First-principles data

Within r²SCAN on r²SCAN+rVV10 geometries, a surface N atom (bonded to 2 H and Si, and to Zr of the adsorbate; 0.1 Å above the adsorbate-free surface's top heavy atom) beside the adsorbed product of the step N-Zr(NMe2)3* + NH3 → N-Zr(NH2)(NMe2)2* + HNMe2 (earlier: Zr(NMe2)4 binds at N-H and loses NMe2 as HNMe2) on β-Si3N4 (0001) with surface densities of 6.0 nm⁻² for NH2 and 6.0 nm⁻² for NH (coverage 0.67 per nm²) (remark: the product may have lower forms) is found to have a ground-state q_Bader(N) of -1.61 e and a Bader charge on N in the core-hole state, including the charge of the hole of -1.44 e.